Calculated properties

At the DD-RSH-CAM level, a substitutional Zn impurity at the Bi site in tellurobismuthite (Bi2Te3) shows a r_min(Zn–Te), charge state q = -1 of 2.64 angstrom and a magnitude of the Zn displacement from its lattice site for defect charge -1 of 1.18 angstrom.